DFT results

compound & space group & method & average volume per atom [A^3/atom] \\
\hline
HfZrBr2Cl6 & P1 & MACE-MPA-0+D3(BJ) (machine-learned potential) & 29.1 \\
ordered InAl$_{0.5}$Ga$_{0.5}$S$_3$ & R3 & DFT-PBEsol & 19.6 \\